When an In atom (bonded to 5 O; to 6 O without the defect; 2.54 Å from the defect) at interstitial H (charge +1; as a hydroxyl; nearest metals Ga at 2.3 Å, In at 2.5 Å, In at 2.8 Å, In at 3.1 Å and Zn at 3.2 Å) in amorphous InGaZnO4 (cooled at 3 K/ps) is calculated with LAK on r2SCAN geometries (remark: such values missed their lab check, which had only other elements; a learned potential made the glass), the quadrupole coupling constant C_Q of ¹¹⁵In is -126 MHz.